DFT results

Task: estimate the transition-state theory on rev-vdW-DF2//r2SCAN+rVV10 result for the reaction MoO2Cl2 → MoO2Cl* + Cl* at a full inhibitor layer of trimethoxy(propyl)silane (bound by Si(nPr)(OMe)3 + H* → SiC5H13O2* + CH4O; 2.5 per nm²), less one molecule per cell, on a-HfO₂ (6.7 OH/nm²) (1.19 nm² cell, gas at 10 Pa) (remark: not checked against measurements; from a constrained structure, not a true saddle; one patch of a glass that a learned potential made; the product can fall back, so it assumes a further step that takes 1 s; with estimated vibrations).
Answer: log10 of the net turnover frequency in s⁻¹ at 250 °C, neglecting competing reactions -3.3, log10 of the net turnover frequency in s⁻¹ at 400 °C, neglecting competing reactions -5.6 and log10 of the net turnover frequency in s⁻¹ at 550 °C, neglecting competing reactions -7.1

Q: What does transition-state theory on ωB97M-V//r2SCAN+rVV10 give for the reaction WCl4* + H2 → WHCl3* + HCl on a-Si₃N₄ (4.3 NH₂/nm², 4.3 NH/nm²) after the reaction N-H* + WCl₅ → N-WCl₄* + HCl (1.16 nm² cell, gas at 10 Pa) (remark: not checked against measurements; its edge-sharing tetrahedra may be unusually reactive; one patch of a glass that a learned potential made; the slab has a lower form)?
A: The log10 of the net turnover frequency in s⁻¹ at 150 °C, neglecting competing reactions is -13.7, the log10 of the net turnover frequency in s⁻¹ at 250 °C, neglecting competing reactions is -10.6, the log10 of the net turnover frequency in s⁻¹ at 350 °C, neglecting competing reactions is -8.5 and the log10 of the net turnover frequency in s⁻¹ at 450 °C, neglecting competing reactions is -7.0.